Calculated properties

r2SCAN gives BeWB (I4_1md, No. 109) a net magnetization of 0.00 μB/atom.

r2SCAN gives Ga3CuO6 (Pmna, No. 53) a net magnetization of 0.00 μB/atom.

r2SCAN predicts that AlFe3C (R-3m, No. 166) has a net magnetization of 0.00 μB/atom.

r²SCAN+rVV10 predicts that Au2O2F6 (P-31m, No. 162) (remark: the magnetic order is undecided) has a net magnetization of 0.10 μB/atom.

r²SCAN+rVV10 gives Ni3Nb2P4 (Cmce, No. 64) a net magnetization of 0.00 μB/atom.

r2SCAN gives Ti7Mn8Sn5 (P4/m) a net magnetization of 0.98 μB/atom.

r2SCAN gives HfAg2CaO4 (Pbcm, No. 57) a net magnetization of 0.00 μB/atom.

r2SCAN predicts that ZnV3 (Pm-3n, No. 223) has a net magnetization of 0.00 μB/atom.

r²SCAN+rVV10 predicts that ReUO6 (Pc, No. 7) has a net magnetization of 0.00 μB/atom.

r2SCAN predicts that HfAg2O3 (P6_3cm, No. 185) has a net magnetization of 0.00 μB/atom.

r²SCAN+U predicts that Ca2YCuOs4O14 (C2) (remark: the magnetic order is undecided) has a net magnetization of 0.00 μB/atom.

r2SCAN gives BiSr4O7 (P2_1, No. 4) (remark: the magnetic order is undecided) a net magnetization of 0.08 μB/atom.